{"formula": "RbLu(SO₄)₂", "sg": "P2/c", "xc": "r2SCAN meta-GGA", "relative change in cell parameter a (%) for a relative volume change of 1%": 0.42, "Δb/b (%) per 1% ΔV/V": 0.10, "per cent change in c-axis length for a unit-cell volume change of 1 per cent": 0.44}
{"formula": "W3Se2S4", "sg": "P-6m2", "xc": "r2SCAN and r2SCAN+rVV10", "static dielectric constant": 10.6}
{"formula": "Re₄Si₇", "sg": "Cm", "case": "hole-type charge carriers", "xc": "HSE06 + spin-orbit coupling", "Seebeck coefficient (1e+18 cm⁻³ doping, 300 K) [μV/K]": 377, "Seebeck coefficient (1e+19 cm⁻³ doping, 300 K) [μV/K]": 202, "Seebeck coefficient (1e+20 cm⁻³ doping, 300 K) [μV/K]": 87, "Seebeck coefficient (1e+21 cm⁻³ doping, 300 K) [μV/K]": 26}
{"formula": "NbPtGa", "sg": "F4̄3m", "xc": "r2SCAN meta-GGA", "largest squared electromechanical coupling factor for thickness-shear vibration [%]": 0.1, "max. e31,f (clamped film) [C/m²]": 0.18, "largest energy harvesting figure of merit e31,f²/ε [GPa]": 0.13}
{"formula": "zincblende MgSe", "xc": "r2SCAN meta-GGA", "powder d_eff [pm/V]": 2.91, "maximum SHG coefficient d for parallel pump and harmonic polarizations [pm/V]": 3.98, "refractive index": 2.059, "Miller coefficient [pm/V]": 0.085, "lab value": "MgSe (rock salt, Fm-3m): refractive index = 2.44 (at 589 nm)"}
{"formula": "half-Heusler DyNiBi", "case": "hole-type charge carriers", "xc": "r2SCAN + spin-orbit coupling", "remark": "The undoped crystal's own electrons and holes change the coefficient by 10 μV/K or more up to 10¹⁸ per cm³ at 300 K, up to 10¹⁹ at 600 K and up to 10²⁰ at 900 K, and the second set's often at heavier doping and lower temperature too. Those values, of which some even have their sign reversed, hang on the gap, and on giving electrons and holes the same relaxation time. In the DFT code and without spin-orbit coupling, HSE06 gives these bands a gap of 0.31 eV", "maximum PF/τ at 300 K [×10¹⁰ W/(m K² s)]": 6.0, "maximum PF/τ at 600 K [×10¹⁰ W/(m K² s)]": 17, "maximum PF/τ at 900 K [×10¹⁰ W/(m K² s)]": 30}
{"formula": "ZnBeSe2", "sg": "Pmc21", "xc": "HSE06 hybrid DFT", "ε_inf": 5.79, "refractive index": 2.41, "double refraction": 0.037, "sub-gap reflectivity R": 0.170, "electronic dipole polarizability [Å³ per formula unit]": 11.7}
{"formula": "Ag8Te3Se", "sg": "P1", "case": "electrons", "xc": "r2SCAN + spin-orbit coupling", "remark": "The undoped crystal's own electrons and holes change the coefficient by 10 μV/K or more up to 10¹⁹ per cm³ at 600 K and up to 10¹⁹ at 900 K, and the second set's often at heavier doping and lower temperature too. Those values hang on the gap, and on giving electrons and holes the same relaxation time. r2SCAN usually makes a gap too narrow. HSE06 gives these bands a gap of 0.56 eV", "Seebeck coefficient (1e+18 cm⁻³ doping, 600 K) [μV/K]": -188, "Seebeck coefficient (1e+19 cm⁻³ doping, 600 K) [μV/K]": -199, "Seebeck coefficient (1e+20 cm⁻³ doping, 600 K) [μV/K]": -67}